First-principles data

When InAlSb2 (space group Amm2) is calculated with WC, the N(E) within ~0.2 eV of EF is 0.460 states/eV per atom. We ran PBEsol on trigonal TaMoS3Se (space group P3m1, No. 156) (-0.8% isotropic strain within the (0001) plane) and found that its N(E) within ~0.2 eV of EF is 0.407 states/eV per atom. We ran PBEsol on cubic V3Co (space group Pm-3n, No. 223) (remark: doubtful) and found that its N(E) within ~0.2 eV of EF is 0.750 states/eV per atom. When trigonal V2CN (space group P-3m1, No. 164) (uniaxially strained by +1% along [0001]) is calculated with PBEsol, the N(E) within ~0.2 eV of EF is 0.839 states/eV per atom, the spin polarisation near the Fermi level is -7.64 %, the largest on-site spin moment is 0.240 Bohr magnetons, the elastic strain energy is 1.795 meV per atom and the uniaxial stress (tension positive) is 6.389 GPa. When trigonal Ge2Ga2Te5 (space group P-3m1, No. 164) is calculated with rVV10, the N(E) within ~0.2 eV of EF is 0.440 states/eV per atom. When cubic ZnAl (space group Pm-3m, No. 221) is calculated with LDA, the N(E) within ~0.2 eV of EF is 0.380 states/eV per atom and the average Fermi velocity is 17.02 10⁵ m/s. When hexagonal FeNbAs2Cl2 (space group P-6m2, No. 187) (+2% isotropic strain within the (0001) plane) is calculated with r²SCAN+rVV10, the N(E) within ~0.2 eV of EF is 0.614 states/eV per atom, the spin polarisation near the Fermi level is -22.72 % and the largest on-site spin moment is 2.206 Bohr magnetons. We ran rev-vdW-DF2 on hexagonal NbWTe4 (space group P-6m2, No. 187) (+3.6% strain along [1-100], no Poisson relaxation) and found that its N(E) within ~0.2 eV of EF is 0.562 states/eV per atom, its elastic strain energy is 10.75 meV per atom and its uniaxial stress (tension positive) is 3.777 GPa. We ran PBEsol on orthorhombic MnFePtNi5 (space group Pmmm, No. 47) and found that its N(E) within ~0.2 eV of EF is 0.735 states/eV per atom, its spin polarisation near the Fermi level is -39.64 % and its largest on-site spin moment is 3.401 Bohr magnetons. We ran r2SCAN on TiTa2NbC4 (space group C2/m) (-1% uniaxial strain along [100]) and found that its N(E) within ~0.2 eV of EF is 0.310 states/eV per atom, its elastic strain energy is 1.737 meV per atom and its uniaxial stress (tension positive) is -4.993 GPa. When rhombohedral BiRuO3 (space group R3c, No. 161) (-1% isotropic strain within the (11-20) plane) is calculated with PBE, the N(E) within ~0.2 eV of EF is 0.603 states/eV per atom. When trigonal Pb3SiC2 (space group P3m1, No. 156) (at 3 GPa) is calculated with AM05, the N(E) within ~0.2 eV of EF is 0.336 states/eV per atom. We ran revTPSS on IrPt2 (space group Immm) (+1% biaxial strain in the (001) plane) (remark: doubtful: the average over energy may be far from the value at the Fermi level itself, and can even change the other way) and found that its N(E) within ~0.2 eV of EF is 1.710 states/eV per atom. We ran revPBE on a two-dimensional crystal of TaSnS2Se2 (both in-plane lattice constants changed by +0.8%) and found that its N(E) within ~0.2 eV of EF is 0.389 states/eV per atom. When monoclinic NbPtS2Se2 (space group C2/m, No. 12) is calculated with rev-vdW-DF2, the N(E) within ~0.2 eV of EF is 0.593 states/eV per atom. We ran LAK on orthorhombic TaNb3CN3 (space group Pmm2, No. 25) and found that its N(E) within ~0.2 eV of EF is 0.384 states/eV per atom. We ran PBE on C40 vanadium disilicide (+3% isotropic strain within the (0001) plane) and found that its N(E) within ~0.2 eV of EF is 0.551 states/eV per atom. When tetragonal Sr2SnPbO6 (space group P4/mmm, No. 123) is calculated with PW91 (remark: doubtful), the N(E) within ~0.2 eV of EF is 0.047 states/eV per atom. We ran PBE on In3AlN2Sb2 (space group Cmm2) (at 1 GPa) and found that its N(E) within ~0.2 eV of EF is 0.275 states/eV per atom. When orthorhombic NbTi3Si2Ge2 (space group Pmmm, No. 47) (uniaxially strained by +2.25% along [010]) is calculated with AM05 (remark: doubtful: the k-mesh, or the interpolation on it, may be too coarse), the N(E) within ~0.2 eV of EF is 0.626 states/eV per atom. We ran PBEsol on tetragonal MnFeCo3Ni3 (space group P4mm, No. 99) (uniaxially strained by +1.5% along [001]) and found that its N(E) within ~0.2 eV of EF is 1.239 states/eV per atom, its spin polarisation near the Fermi level is -2.27 %, its largest on-site spin moment is 2.645 Bohr magnetons, its elastic strain energy is 1.295 meV per atom and its uniaxial stress (tension positive) is 2.341 GPa. We ran LDA on RuNi3CuAl5 (space group P4mm) (+2.4% shear strain between [100] and [001]) and found that its N(E) within ~0.2 eV of EF is 0.326 states/eV per atom. We ran LAK on TiMo3N4 (space group P-6m2) and found that its N(E) within ~0.2 eV of EF is 0.414 states/eV per atom. We ran rev-vdW-DF2 on rhombohedral PbTiSe3 (space group R3m, No. 160) (in the PbTiS3 lattice) and found that its N(E) within ~0.2 eV of EF is 0.387 states/eV per atom. We ran GFN1-xTB (tight binding) on monoclinic NbWS4 (space group Cm, No. 8) (+2.4% biaxial strain parallel to (100), zero out-of-plane strain) and found that its N(E) within ~0.2 eV of EF is 0.819 states/eV per atom, its elastic strain energy is 11.20 meV per atom and its average in-plane normal stress (+ tensile, − compressive) is 4.050 GPa. We ran PBEsol on CeHf3Si4 (space group Pm) (+1% uniaxial strain along [100], other dimensions held) (remark: doubtful) and found that its N(E) within ~0.2 eV of EF is 0.677 states/eV per atom. We ran LDA on Ge2BiGaTe5 (space group P3m1) (+1% uniaxial strain along [1-100]) (remark: doubtful: the cells may differ in a second way, such as a distortion that only some of them made, so their differences needn't come from the stated change) and found that its N(E) within ~0.2 eV of EF is 0.350 states/eV per atom. When monoclinic Ni3Sn2Sb2 (space group C2/m, No. 12) ([010], [100] shear strain component = +0.75%) is calculated with AM05, the N(E) within ~0.2 eV of EF is 0.433 states/eV per atom. When rhombohedral Hf3MoC4 (space group R-3m, No. 166) (+0.75% isotropic strain within the (0001) plane) is calculated with PBEsol, the N(E) within ~0.2 eV of EF is 0.221 states/eV per atom, the elastic strain energy is 2.285 meV per atom and the average in-plane normal stress (+ tensile, − compressive) is 4.129 GPa. We ran r2SCAN on hexagonal AgAu4Pd (space group P-6m2, No. 187) (at 9 GPa) (remark: doubtful) and found that its N(E) within ~0.2 eV of EF is 0.302 states/eV per atom. When tetragonal SnGe (space group I-4m2, No. 119) is calculated with PBEsol, the N(E) within ~0.2 eV of EF is 0.427 states/eV per atom and the average Fermi velocity is 12.61 10⁵ m/s. We ran PBEsol on hexagonal V3Te2Se (space group P-6m2, No. 187) and found that its N(E) within ~0.2 eV of EF is 0.899 states/eV per atom, its spin polarisation near the Fermi level is 50.39 % and its largest on-site spin moment is 1.878 Bohr magnetons.